| Crystal | Theory | Remark | Cu–V pair migration energy along [1$\bar{1}$00] (Ru sites) [eV] | Cu–V pair migration energy along [22$\bar{4}$$\bar{3}$] (Ru sites) [eV] | Migration energy of the Cu interstitial or interstitialcy along [1$\bar{1}$00] [eV] | Migration energy of the Cu interstitial or interstitialcy along [22$\bar{4}$$\bar{3}$] [eV] |
|---|---|---|---|---|---|---|
| Cu diffusion along the [1$\bar{1}$00] symmetric tilt boundary with a (11$\bar{2}$4) boundary plane in hcp Ru | RPBE | the same calculation in r2SCAN missed its lab check | 1.54 | 1.57 | 1.98 | 1.71 |